ωB97M-V//ωB97X-D3(BJ) run on the gas-phase ligand exchange Rh(cod)Cp + Al(CH3)3 → Rh(CH3)(cod) + Al(CH3)2Cp, cod: 1,5-cyclooctadiene (remark: not checked against measurements) finished: H(TS) − ΣH(isolated starting reactants) at 298 K for step 1 of 2 on the singlet path = 64.6 kJ/mol
r²SCAN with HSE06 band edges run on BN (F-43m), O substitutional on N (O_{N}), chemical potentials referenced to the elemental phases (remark: not checked against measurements) finished: formation energy with the Fermi level at midgap = -0.25 eV, preferred defect charge q with the electron chemical potential at mid-gap = 1 e
RPBE//rev-vdW-DF2 run on CHOH adsorbed on Rh(211) precovered with 1.7 hfac per nm², 1.78 nm² cell, hfac: hexafluoroacetylacetonate (remark: the same calculation in rev-vdW-DF2 missed its lab check on clean surfaces; an adsorbed state may be short-lived; the search may have missed a lower arrangement of the layer; the clean surface's cell may differ in width) finished: coverage-induced change in adsorption energy from the clean surface (positive if weaker) = 0.16 eV
ωB97M-V//ωB97X-D3(BJ) run on the gas-phase dissociative ionization e⁻ + AlMe(OH) → Al(OH) + CH3⁺ + 2 e⁻ (remark: not checked against measurements) finished: thermochemical reaction threshold ΔE(0 K) = 11.00 eV
ωB97M-V//ωB97X-D3(BJ) run on gaseous SnH2(OH), name: dihydrido(hydroxo)tin finished: Sn 5p character of the orbital vacated on vertical ionization = 54 %, Sn 5s character of the orbital vacated on vertical ionization = 16 %, H 1s character of the orbital vacated on vertical ionization = 14 %, O 2p character of the orbital vacated on vertical ionization = 12 %, hole-orbital weight outside the occupied free-atom shells (vertical ionization) = 4 %, root-mean-square (RMS) radius of the orbital from which the electron is removed in vertical ionization = 1.8 Å
B2GP-PLYP-D3(BJ)//ωB97X-D3(BJ) run on gas-phase dissociative ionization e⁻ + MgCl(NMe2) → Mg(NMe2)⁺ + Cl + 2 e⁻ (remark: not checked against measurements; a ground state's spin is unsure) finished: thermochemical reaction threshold ΔE(0 K) = 11.62 eV
r²SCAN run on ZrHfO4 (Pc), O-site vacancy (V_{O}), O site, CN = 2 Hf + 2 Zr, ⟨d⟩ = 2.19 Å, M = 0 μB (q = 0) and 1 μB (q = -1), metastable geometry for q = 0 (remark: from an extrapolated curve; such barriers missed their lab check, and real ones can be far lower) finished: classical activation energy for electron capture at charge 0, from the CC diagram = 0.07 eV, Marcus barrier for electron capture in charge state 0 = 0.08 eV
PBEsol (partly with r²SCAN force constants) + T-matrix and Boltzmann transport run on wurtzite AlN (P63mc), Mn at an interstitial site (Mn_{i}), +1 charge state, 1 × 10²⁰ defects per cm³, excluding scattering by free carriers, isotropic average (remark: the same calculation in r2SCAN missed its lab check on dopants that give free carriers; the defect's scattering is probably a little low) finished: thermal conductivity (lattice part, 200 K) = 245 W/m·K, thermal conductivity (lattice part, 400 K) = 128 W/m·K, thermal conductivity (lattice part, 600 K) = 88.2 W/m·K